Calculated properties

1. A-type lanthanum oxide, O interstitial (O_i), charge -1, spin 1/2, about C2h symmetry, nucleus: La with 7 O at 2.35 to 2.72 Å, 4.82 Å from the atom with the most spin, mean of 2 alike: PBEsol on HSE06 geometries (remark: this charge is never the stable one; the isotropic part lacks core polarization) isotropic ¹³⁹La hyperfine coupling a 40.0 MHz, axial ¹³⁹La hyperfine coupling b (A∥ = a + 2b) 11.5 MHz